Computed values

the product complex of the gas-phase ligand exchange MoO2Br2 + GeH4 → MoH(O)2Br + GeH3Br, singlet by ωB97X-D3(BJ) => length of the Mo–Br bond that is cleaved in the reaction 2.99 Å, Mayer bond order (MBO) of the Mo–Br bond cleaved during the reaction 0.30, length of the Ge–H bond that is cleaved in the reaction 3.56 Å, Mayer bond order (MBO) of the Ge–H bond cleaved during the reaction 0.00, r_Mo–H (bond formed during the reaction) 1.70 Å, Mayer bond order of the Mo–H bond formed in the reaction 0.93